Calculated properties

[r²SCAN+rVV10] H-passivated Si(100)-2×1 surface made up of H–Si–Si–H dimers, gain peak (mostly the antisymmetric deformation of CH3 bonded to N; the higher in wavenumber of 2 such) in the infrared difference spectrum (after less before, reacting groups only, field normal to the surface, 20 cm-1 line width) of the step Si-H* + Hf(NEtMe)4 → Si-Hf(NEtMe)3* + HNEtMe, 1.2 nm² cell (remark: the product may have lower forms): harmonic vibrational frequency = 1496 1/cm